hexagonal Sc<sub>3</sub>Zr<sub>3</sub>RuBi<sub>2</sub> (space group P-62m, No. 189) was studied in r2SCAN, where its EFG tensor eigenvalue V<sub>zz</sub> for Bi equals -2.05 ×10²¹ V/m², its electric field gradient asymmetry η at the bismuth nucleus equals 0.00, its Bi quadrupolar coupling constant C<sub>Q</sub> (absolute value) equals 20.9 MHz and its highest pure quadrupole resonance frequency of bismuth equals 3.48 MHz.
Within r2SCAN+U, triclinic Ag<sub>2</sub>AuNpCl<sub>8</sub> (space group P-1, No. 2) is found to have an EFG tensor eigenvalue V<sub>zz</sub> for Ag of 5.38 ×10²¹ V/m² and an electric field gradient asymmetry η at the silver nucleus of 0.57.
orthorhombic La<sub>3</sub>GaGe (space group Pmmn, No. 59) was studied in r2SCAN, where its EFG tensor eigenvalue V<sub>zz</sub> for Ga equals -5.89 ×10²¹ V/m², its electric field gradient asymmetry η at the gallium nucleus equals 0.10, its Ga quadrupolar coupling constant C<sub>Q</sub> (absolute value) equals 24.3 MHz, its highest pure quadrupole resonance frequency of gallium equals 12.2 MHz, its EFG tensor eigenvalue V<sub>zz</sub> for Ge equals -5.88 ×10²¹ V/m² and its electric field gradient asymmetry η at the germanium nucleus equals 0.44.
monoclinic NiGa<sub>2</sub>CrO<sub>6</sub> (space group C2/c, No. 15) was studied in r2SCAN+U, where its EFG tensor eigenvalue V<sub>zz</sub> for Ni equals -0.46 ×10²¹ V/m², its electric field gradient asymmetry η at the nickel nucleus equals 0.55, its Ni quadrupolar coupling constant C<sub>Q</sub> (absolute value) equals 1.81 MHz, its highest pure quadrupole resonance frequency of nickel equals 0.947 MHz, its EFG tensor eigenvalue V<sub>zz</sub> for Ga equals -3.81 ×10²¹ V/m² and its electric field gradient asymmetry η at the gallium nucleus equals 0.53.
orthorhombic RbNa<sub>2</sub>Sn<sub>2</sub>Br<sub>7</sub> (space group Imm2, No. 44) was studied in r2SCAN+rVV10, where its EFG tensor eigenvalue V<sub>zz</sub> for Rb equals -0.49 ×10²¹ V/m², its electric field gradient asymmetry η at the rubidium nucleus equals 0.47, its Rb quadrupolar coupling constant C<sub>Q</sub> (absolute value) equals 1.58 MHz, its highest pure quadrupole resonance frequency of rubidium equals 0.817 MHz, its EFG tensor eigenvalue V<sub>zz</sub> for Na equals 0.21 ×10²¹ V/m² and its electric field gradient asymmetry η at the sodium nucleus equals 0.34.
orthorhombic BaLaAgSe<sub>3</sub> (space group Cmcm, No. 63) was studied in r2SCAN+rVV10, where its EFG tensor eigenvalue V<sub>zz</sub> for Ag equals -2.50 ×10²¹ V/m², its electric field gradient asymmetry η at the silver nucleus equals 0.98, its EFG tensor eigenvalue V<sub>zz</sub> for Ba equals -3.17 ×10²¹ V/m², its electric field gradient asymmetry η at the barium nucleus equals 0.20, its Ba quadrupolar coupling constant C<sub>Q</sub> (absolute value) equals 18.1 MHz and its highest pure quadrupole resonance frequency of barium equals 9.11 MHz.
BeMoN2 (space group P63mc) was studied in r2SCAN, where its EFG tensor eigenvalue V<sub>zz</sub> for Be equals -0.76 ×10²¹ V/m², its electric field gradient asymmetry η at the beryllium nucleus equals 0.00, its Be quadrupolar coupling constant C<sub>Q</sub> (absolute value) equals 0.974 MHz, its highest pure quadrupole resonance frequency of beryllium equals 0.487 MHz, its EFG tensor eigenvalue V<sub>zz</sub> for Mo equals -5.39 ×10²¹ V/m² and its electric field gradient asymmetry η at the molybdenum nucleus equals 0.00.
Within r2SCAN, orthorhombic Mo<sub>2</sub>CoNi (space group Pmm2, No. 25) is found to have an EFG tensor eigenvalue V<sub>zz</sub> for Co of 0.95 ×10²¹ V/m², an electric field gradient asymmetry η at the cobalt nucleus of 0.77, a Co quadrupolar coupling constant C<sub>Q</sub> (absolute value) of 9.63 MHz, a highest pure quadrupole resonance frequency of cobalt of 1.93 MHz, an EFG tensor eigenvalue V<sub>zz</sub> for Ni of -1.25 ×10²¹ V/m² and an electric field gradient asymmetry η at the nickel nucleus of 0.65.
Within r2SCAN, tetragonal Sc<sub>5</sub>Mg<sub>2</sub>Rh<sub>2</sub>Pd (space group P4/mbm, No. 127) is found to have an EFG tensor eigenvalue V<sub>zz</sub> for Pd of -2.01 ×10²¹ V/m², an electric field gradient asymmetry η at the palladium nucleus of 0.00, a Pd quadrupolar coupling constant C<sub>Q</sub> (absolute value) of 32.1 MHz and a highest pure quadrupole resonance frequency of palladium of 9.64 MHz.
Within r2SCAN, monoclinic Zn<sub>4</sub>Ga<sub>3</sub>Al (space group C2/m, No. 12) is found to have an EFG tensor eigenvalue V<sub>zz</sub> for Al of 4.33 ×10²¹ V/m², an electric field gradient asymmetry η at the aluminum nucleus of 0.45, an Al quadrupolar coupling constant C<sub>Q</sub> (absolute value) of 15.4 MHz and a highest pure quadrupole resonance frequency of aluminum of 4.44 MHz.
C32H36Br2N4 (space group P-1) was studied in r2SCAN+rVV10, where its EFG tensor eigenvalue V<sub>zz</sub> for Br equals 74.8 ×10²¹ V/m², its electric field gradient asymmetry η at the bromine nucleus equals 0.08, its Br quadrupolar coupling constant C<sub>Q</sub> (absolute value) equals 558 MHz and its highest pure quadrupole resonance frequency of bromine equals 279 MHz.
orthorhombic CaSc<sub>5</sub>Ag<sub>6</sub> (space group Immm, No. 71) was studied in r2SCAN, where its EFG tensor eigenvalue V<sub>zz</sub> for Ca equals -0.34 ×10²¹ V/m², its electric field gradient asymmetry η at the calcium nucleus equals 0.82, its Ca quadrupolar coupling constant C<sub>Q</sub> (absolute value) equals 0.338 MHz and its highest pure quadrupole resonance frequency of calcium equals 0.067 MHz.